Compound	Case	Functional	Remark	Change in formation energy at -2% biaxial strain in the (001) plane (charge 0) [meV]
4H-silicon carbide	As-vacancy pair (AsSi–VC), ground-state configuration in each charge state	HSE06	a charge isn't stable at this strain; not checked against measurements	-95